First-principles data

With r2SCAN meta-GGA, we obtain for Si on Hf's site next to interstitial N in monoclinic HfO2 (P21/c) (in its lowest form at each charge) (remark: not checked against measurements) a minimum eigenvalue of the elastic dipole tensor P(q = -1), electron chemical potential at the VBM (positive for a defect that expands the host) of 1.8 eV, a P_2 (principal elastic dipole components ordered P_1 ≤ P_2 ≤ P_3, positive = expansive), q = -1, E_F = E_VBM of 12.2 eV and a highest principal component of the elastic dipole tensor, P_max (charge state -1, Fermi level at the valence band maximum, positive for expansion of the host) of 22.4 eV.
With HSE06 hybrid DFT, we obtain for (Gd,Sc):ZrO2, tetragonal P42/nmc, 6.25% Gd plus 6.25% Sc cation-site substitution with compensating vacancies on 3.12% of O sites (fully relaxed, single Zr28Gd2Sc2O62 SQS) (remark: not checked against measurements; the tetragonal cell is distorted, and is tetragonal only on average; 4f levels left out) a calculated band gap E_g (counting any defect levels) of 5.51 eV.
With r2SCAN meta-GGA, we obtain for crystalline silicon (Fd-3m) with 2.3×10²⁰ cm⁻³ of aluminum impurities occupying 0.463% of the lattice sites (neutral dopants arranged periodically, fixed undoped r2SCAN cell, without spin-orbit interaction) (remark: not checked against measurements) a ratio of free-hole concentration to dopant concentration of 1.
Calculations on an isolated pair of neutral Ar and Re atoms (lowest electronic state found, head-on collision, by centre-of-mass energy) with scalar-relativistic ωB97M-V (remark: not checked against measurements) yield an apsis of the collision at 300 eV of 0.840 Å, an apsis of the collision at 1000 eV of 0.602 Å and an apsis of the collision at 3000 eV of 0.4259 Å.
With rev-vdW-DF2//r2SCAN+rVV10, we obtain for the reaction RuCpEt(CO)2 → Ru(C5H5)Et(CO)* + CO (RuCpEt(CO)2 = dicarbonyl(cyclopentadienyl)(ethyl)ruthenium) on native copper oxide modeled as Cu2O(100) with 5.6 bridging OH nm⁻² (simulation cell cross-section 1.43 nm²) (remark: r2SCAN+rVV10 missed its lab check on barriers; a lower path may exist) an energy barrier with respect to the adsorbed state of 1.82 eV and an E_TS relative to the separated reactants of 1.17 eV.
With r2SCAN+rVV10, we obtain for parallel-stacked bilayer ZrSe2 (AbC AbC) (stacking order: bottom → top, anions: uppercase) (remark: not checked against measurements) a valence band edge E_v at the zone centre relative to the vacuum above the top surface of -5.972 eV, a fraction of the VBM state localized on layer 1 from the bottom of 50 %, a fraction of the VBM state localized on layer 2 from the bottom of 50 %, a conduction band minimum at M relative to the top vacuum level of -5.214 eV, a layer-resolved CBM weight (layer 1, numbered bottom to top) of 50 % and a layer-resolved CBM weight (layer 2, numbered bottom to top) of 50 %.
Calculations on gaseous TaEtCl⁺ (rearranged, cation of: chloro(ethyl)tantalum) with ωB97M-V//ωB97X-D3(BJ) yield a ground-state spin multiplicity (2S + 1) of 3.
Calculations on P on Mo's site in 2H-MoTe2 (P63/mmc) with r2SCAN+rVV10 (remark: the spin is unsure) yield a number of unpaired spins in charge state 0 of 1, a number of unpaired spins in charge state -1 of 0.0 and a μ_P in the PAW sphere at defect charge state q = 0 of -0.01 Bohr magnetons.
Calculations on the gas-phase reaction WF6 + SiH(NH2)3 → WHF5 + SiF(NH2)3 (second reactant: a molecular model of a hydride on nitride; surface modeled: silicon nitride) with ωB97X-D3(BJ) yield a W–F bond distance (reacting bond, first reactant) of 1.84 Å, a MBO of the reacting W–F bond in reactant 1 of 1.09, a W Hirshfeld charge (first reactant) of 0.99 e, a length of the reacting Si–H bond in the second reactant of 1.49 Å, a Mayer bond index for the Si-H bond that reacts in the second reactant of 0.95 and a Si Hirshfeld charge (reactant 2) of 0.42 e.
With rev-vdW-DF2 on r2SCAN+rVV10 geometries, we obtain for Rh adatom on a free-standing 1H-MoSe2 monolayer with a V_Se2 column vacancy (top and bottom Se of the same column missing) (remark: not checked against measurements; the saddle is unconfirmed; leaving the opening costs more) a through-plane migration barrier across the sheet from the landing site of 1.36 eV.
Calculations on the reaction RuO4 → RuO4* (in which the surface's Si-N bond parts) at a full inhibitor layer of butylamine (bound by BuNH2 → C4H11N*; 1.7 per nm²) on amorphous Si3N4 film surface with NH2 and NH site densities of 4.3 and 4.3 nm⁻², respectively (1.16 nm² surface unit cell, gas-phase pressure of 10 Pa) with transition-state theory on r2SCAN+rVV10 (remark: not checked against measurements; from a constrained structure, not a true saddle; its edge-sharing tetrahedra may be unusually reactive; one patch of a glass that a learned potential made; the adsorbed precursor is ionized, so this holds only at about one per cell; the final products' energy is unknown; the slab has a lower form; with estimated vibrations) yield a base-10 logarithm of the per-site net rate in s⁻¹ at 150 °C, assuming no competing reactions of -39.4, a base-10 logarithm of the per-site net rate in s⁻¹ at 250 °C, assuming no competing reactions of -29.8 and a base-10 logarithm of the per-site net rate in s⁻¹ at 350 °C, assuming no competing reactions of -24.6.
Calculations on TaF5 on a distorted clean cubic TaN(100) surface (0.65 intact molecules per nm²) with rev-vdW-DF2 (remark: the same calculation in r2SCAN+rVV10 missed its lab check; distant slab atoms move, so it may depend on the cell's size; the thin slab distorts; counts from the monomer, though the vapour can be largely dimers; the surface is metastable, as it has a lower form) yield an adsorption energy E_ads (negative = exothermic) of -3.40 eV.
With ωB97M-V//PBE0-D3(BJ), we obtain for the gas-phase reaction [Mo(NH2)4]2 → 2 Mo(NH2)4 (remark: not checked against measurements; the functionals disagree widely; spin-contaminated) a reaction enthalpy for dissociation at 298 K of 168.5 kJ mol⁻¹, a Gibbs free energy of reaction at 298 K and 1 bar of 104 kJ mol⁻¹, a Gibbs free energy of reaction at 500 K and 1 bar of 60 kJ mol⁻¹ and a Gibbs free energy of reaction at 700 K and 1 bar of 18 kJ mol⁻¹.
With LAK on r2SCAN geometries, we obtain for an O atom (bonded to 2 In and 1 Ga; 2.49 Å from the defect) at an O vacancy holding one H (charge -1; as H on metal; the missing O was bonded to 1 In and 2 Ga; nearest metals Ga at 1.9 Å, In at 2.5 Å, Ga at 2.7 Å, In at 3.0 Å and In at 3.6 Å) in a-In–Ga–Zn–O with cation ratio In:Ga:Zn = 1:2:1 (remark: such values missed their lab check; a learned potential made the glass; metals trap two of the electrons, and in HSE06 such forms are almost never as stable as charge +1; includes a lasting rearrangement of the glass) a ¹⁷O quadrupole coupling constant (C_Q) of 6.33 MHz.
With r2SCAN meta-GGA, we obtain for an O atom (bonded to 4 In; 2.92 Å from the defect) at an O vacancy holding two H (charge 0; as two H on metals; the missing O was bonded to 1 In and 2 Ga; nearest metals Ga at 1.8 Å, In at 2.2 Å, Ga at 2.5 Å, Ga at 2.9 Å and Ga at 3.5 Å) in indium gallium oxide (amorphous, 3 In per 1 Ga) (remark: not checked against measurements; a learned potential made the glass; with the core hole its sign may differ) an O 1s binding energy shift without final-state effects, relative to the O average in the defect-free film of 0.01 eV and an initial-state O 1s core-level binding energy shift relative to the same atom in the defect-free structure of 0.22 eV.
Calculations on an O atom (bonded to 3 Si at 1.77 to 1.80 Å; 1.8 Å from the defect's centre; 0.1 Å into the amorphous SiO2 from the interface) at a Si dangling bond (backed by three O) (charge +1; 1.5 Å into the amorphous SiO2 from the interface) in a stack of SiO2-covered Si(001) (model #2) with PBEsol ΔSCF on HSE06 geometries (remark: atoms' shifts narrowly missed their lab check; one small model of the interface) yield a change in the same atom's O 1s binding energy on introducing the defect of 2.23 eV, an O 1s ΔBE, initial-state part (with defect minus without, same atom) of 2.51 eV and a final-state term of ΔE_B(O 1s) relative to the same atom in the defect-free model of -0.28 eV.
With r2SCAN+rVV10 with spin–orbit coupling, we obtain for one Ge adatom on unsupported puckered single-layer GeSe (remark: the same atoms are lower as another defect; such values missed their lab check) a (+/0) CTL above the VBM of 0.33 eV, a (+/0) CTL below the CBM of 1.24 eV, a defect level ε(+1/0) with respect to the vacuum level of -4.64 eV, a (0/−) CTL above the VBM of 1.43 eV, a (0/−) CTL below the CBM of 0.14 eV and a defect level ε(0/-1) with respect to the vacuum level of -3.54 eV.
Calculations on a substitutional N dopant adjacent to interstitial F in diamond cubic elemental silicon (ground-state configuration in each charge state) with HSE06 hybrid DFT yield a formation energy change ΔE_form of the defect in charge state 0 for a -1.5% hydrostatic change in cell volume of -94 meV and a change in defect formation energy at -1% strain under uniaxial stress along [110] for charge state 0, most favorable orientation of -146 meV.
Calculations on perovskite-phase CaTiO3 with Sn occupying 5 of the Ti sites in 8 formula units (single SQS, zero stress, space group P1) with DD-PBE0 on r2SCAN+rVV10 geometries (remark: not checked against measurements) yield a calculated band gap E_g of 5.14 eV.
With HSE06 hybrid DFT, we obtain for N on O's site with added H near the interface of amorphous HfO2 on amorphous InGa3Zn2O8 (6.4 Å into the amorphous InGa3Zn2O8 from interface 1) (remark: one site in one model; the passivant doesn't stay bonded at the defect; its depth differs with its charge) a net magnetic moment (spin only) in charge state +1 of 1 Bohr magnetons and a maximum on-site spin moment from Hirshfeld partitioning, on N, charge state +1 of 0.78 Bohr magnetons.
Calculations on a Zn antisite on the Ga site adjacent to a Zn antisite on the Ga site in InGaZnO4 (indium gallium zinc oxide) (P2/m) (Ga and Zn ordered in rows, charge +1, spin 3/2, about Cs symmetry, nucleus: Ga with 5 O at 1.84 to 2.15 Å, 3.97 Å from the atom with the most spin, mean of 2 alike) with r2SCAN on HSE06 geometries yield a Voronoi spin population of the atom of -0.007 electrons.
With ωB97M-V/SMD//B3LYP-D4, we obtain for the wet-etch step in which HCl in water breaks the In-N bond of the InN cluster model In(OH)2(H2O)-NHIn(OH)2(H2O) (route starting with metal binding of the new group, in 1 M pre-associated etchant with 3 extra explicit solvent waters) (remark: this method missed its lab check; the metal has fewer neighbors than in many solids, so may react far more easily than its film; the metal may hold too few waters; ωB97M-V's barriers on metals are below measured ones; forms with a further bridge, which can be much lower, were left out) a gas-phase electronic contribution to the activation free energy at 25 °C of 49.7 kJ mol⁻¹, a continuum solvation term of the activation Gibbs energy ΔG‡ at 25 °C of 14.9 kJ mol⁻¹, a zero-point correction to the Gibbs free energy barrier at 25 °C of -4.8 kJ mol⁻¹, a thermal enthalpy term in the activation free energy at 25 °C of -0.5 kJ mol⁻¹ and an entropic contribution (−TΔS‡) to the Gibbs free energy of activation at 25 °C of 0.2 kJ mol⁻¹.
Calculations on the gas-phase reaction NbCl5 + NH3 → NbCl4(NH2) + HCl with transition-state theory on PBE0-D3(BJ) (remark: not checked against measurements; the barrier from the reactants' complex may be much higher) yield a log10 of the reaction frequency per molecule (s⁻¹) in 100 Pa of co-reactant at 200 °C of -0.5, a log10 of the reaction frequency per molecule (s⁻¹) in 100 Pa of co-reactant at 300 °C of 0.1 and a log10 of the reaction frequency per molecule (s⁻¹) in 100 Pa of co-reactant at 400 °C of 0.5.
With rev-vdW-DF2, we obtain for the reaction chain-C6* → 2 CCC* on Al/Sc-terminated Al3Sc(111) (chain-C6: a chain of bare carbon atoms) (remark: this method missed its lab check) an E_TS − E_IS, with the adsorbed reactant as initial state of 1.42 eV.
Calculations on an O atom (bonded to 3 Ga; 2.70 Å from the defect) at an O vacancy holding two H (charge 0; as two H on metals; the missing O was bonded to 1 In and 2 Ga; nearest metals Ga at 2.1 Å, Ga at 2.4 Å, In at 2.5 Å, Ga at 2.9 Å and Ga at 3.3 Å) in amorphous In-Ga-Zn oxide (In:Ga:Zn = 1:4:1) with r2SCAN meta-GGA (remark: such values missed their lab check; a learned potential made the glass) yield a ¹⁷O quadrupole coupling constant (C_Q) of 5.65 MHz and an EFG tensor asymmetry of 0.82.
With PBE0-D3(BJ), we obtain for the gas-phase reaction [Ga(nPr)3]2 → 2 Ga(nPr)3 a reaction enthalpy for dissociation at 298 K of 21.9 kJ mol⁻¹ and an entropy change of the reaction at 298 K and 1 bar of 172 J/(mol K).
With rev-vdW-DF2, we obtain for the reaction C2H4* → 2 CH2* on Ni-terminated δ-Ni2Si(100) (axes b < a < c) (remark: not checked against measurements) a reaction energy E_rxn, non-interacting separate adsorbates of 1.03 eV.
Calculations on (dimethylamino)trimethylsilane adsorbed on amorphous Al2O3 with 7.2 OH per nm² (1.11 nm² cell, gas at 10 Pa) with transition-state theory on optB88-vdW//r2SCAN+rVV10 (remark: not checked against measurements; one patch of a glass that a learned potential made; the slab has a lower form) yield a base-10 logarithm of the equilibrium fractional coverage of the intact adsorbate at 250 °C, without reactions of -5.0.
Calculations on an O-for-P substitution adjacent to an O-for-P substitution in zinc-blende indium(III) phosphide (F-43m) (ground-state configuration in each charge state) with HSE06 hybrid DFT yield a relaxation volume of the defect with charge +2, electron chemical potential at the VBM of -19.4 Å³, a relaxation volume for q = +2, E_F at the CBM of 8.9 Å³, a min. slope of formation energy vs. (001) biaxial tensile strain across orientational variants of the defect, q = +2, E_F = VBM of 65 meV/%, a (dE_f/dε_∥)_max over orientations, (001) biaxial strain, tension positive, q = +2, E_F = E_VBM of 85 meV/%, a minimum ∂E_form/∂ε over orientations, uniaxial tension along [110] with lateral relaxation, charge state +2, Fermi level at E_v of -26 meV/% and a maximum strain derivative of the defect formation energy over orientations, uniaxial tension along [110], charge state +2, Fermi level at the VBM of 90 meV/%.
With DFT (PBEsol), we obtain for vacancies created by randomly removing Ir atoms in Ir-Al compound IrAl (Pm-3m) (concentration 6% on the iridium sublattice, 2.8 per 100 sites overall) a N(E_F) of 0.16 states/(eV atom).
With r2SCAN+rVV10 on rescaled PBEsol geometries, we obtain for the (3 3 -1) surface plane of NiAl (nickel monoaluminide) (Pm-3m) (off-axis (110), non-reconstructed, step termination of lowest PBEsol energy at midpoint μ, min. coordination 7 at Al, aluminum surplus of 0.5 atoms/period after accounting for bulk and terraces) (remark: not checked against measurements) a surface energy σ (chemical potentials midway between the pure elements' limits) of 2.19 J/m².
With PBE0-D3(BJ)//ωB97X-D3(BJ), we obtain for the gas-phase dissociative ionization e⁻ + CoCl2(tmeda) → CoCl(tmeda)⁺ + Cl + 2 e⁻ (tmeda: tetramethylethylenediamine) (remark: not checked against measurements) a minimum energy thermochemically required for the reaction at 0 K of 9.71 eV.